transition-state theory on rev-vdW-DF2//r²SCAN+rVV10 (no better than guessing on published processes) predicts that the initial uptake of (1,3-cyclohexadiene)(p-cymene)ruthenium after the inhibitor aniline (100 Pa; a full layer wherever it stays) on bare Ru(0001) against SiOCH (modelled by methylated amorphous SiO2 with 2.8 Si-CH3 and 1.4 OH per nm²) (precursor at 10 Pa) (remark: this method missed its lab check on sticking probabilities; first steps on ideal surfaces, not a film's selectivity; one patch of a glass that a learned potential made; the limits are for a further step that takes 1 s or no time; the slab may have a lower form; this approach missed its lab check on selectivity; uptake on Ru(0001) may be too high; uptake on SiOCH is rough) has a minimum log10 ratio of the uptake rate on Ru(0001) to that on SiOCH at 150 °C of 5.9, a minimum log10 ratio of the uptake rate on Ru(0001) to that on SiOCH at 250 °C of 4.9, a minimum log10 ratio of the uptake rate on Ru(0001) to that on SiOCH at 350 °C of 4.2, an upper limit of log10(R_Ru(0001)/R_SiOCH) for uptake at 150 °C of 12.2, an upper limit of log10(R_Ru(0001)/R_SiOCH) for uptake at 250 °C of 12.5 and an upper limit of log10(R_Ru(0001)/R_SiOCH) for uptake at 350 °C of 12.7.